Calculated properties

4H-silicon carbide, Ga–Mg complex (Ga_{Si}–Mg_{Si}), 4H polytype, charge -1, spin 1, on the hexagonal site of Si and the quasi-cubic site of Si, about C1 symmetry, nucleus: C with 2 Si at 1.81 to 1.82 Å, 1 Ga at 1.98 Å and 1 Mg at 2.11 Å, with the most spin
functional: hybrid DFT (HSE06)
remark: the ground state is unsure
principal ¹³C hyperfine value (smallest in size): -2.47 MHz
principal ¹³C hyperfine value (middle in size): -4.06 MHz
principal ¹³C hyperfine value (largest in size): 75.7 MHz
core-polarization part of the isotropic ¹³C hyperfine coupling: -31.2 MHz

carbon (No. 227), Be–vacancy pair (Be_{C}–V_{C}), charge +1, spin 1/2, about Cs symmetry, nucleus: C with 4 C at 1.54 to 1.57 Å, 2.44 Å from the atom with the most spin
functional: hybrid DFT (HSE06)
remark: may not be the lowest state of this charge
principal ¹³C hyperfine value (smallest in size): 9.65 MHz
principal ¹³C hyperfine value (middle in size): 9.97 MHz
principal ¹³C hyperfine value (largest in size): 17.3 MHz
core-polarization part of the isotropic ¹³C hyperfine coupling: -2.58 MHz